| compound | space group | case | method | remark | result |
|---|---|---|---|---|---|
| MnFe4Pt2Ni | P2/m | P2/m order | r2SCAN meta-GGA | - | density 11.47 g/cm³; mean distance to the nearest neighbour 2.582 Å; lattice constant a 5.330 Å; lattice constant b 7.442 Å; lattice constant c 8.305 Å; β of the conventional cell 106.5 ° |
| ScMnBr5 | C2/c | - | DFT (PBEsol) | - | density 3.720 g/cm³; mean distance to the nearest neighbour 2.511 Å; lattice constant a 10.20 Å; lattice constant b 9.905 Å; lattice constant c 10.15 Å; β of the conventional cell 119.6 ° |
| Zr2Pt2S6TeSe | P1, #1 | - | r2SCAN+D3(BJ) | - | density 6.167 g/cm³; mean distance to the nearest neighbour 2.451 Å; lattice constant a 6.603 Å; lattice constant b 7.111 Å; lattice constant c 7.112 Å; mean distance from the Zr site to its first shell of neighbours 2.567 Å |
| V4Mn4Co | I4/mmm, #139 | - | r2SCAN meta-GGA | doubtful | density 6.842 g/cm³; mean distance to the nearest neighbour 2.517 Å; lattice constant a 8.751 Å; lattice constant c 3.058 Å; mean distance from the Mn site to its 12 nearest neighbours 2.674 Å |